First-principles data

At the PET-OMAD-S (machine-learned potential) level, HgNaP (P63mc) (remark: without LO-TO splitting) shows a highest Γ-point phonon frequency of 237 cm⁻¹. According to PET-MAD-S 1.6 (machine-learned potential), BAlSb2 (R3m) (remark: without LO-TO splitting) has a highest Γ-point phonon frequency of 550 cm⁻¹.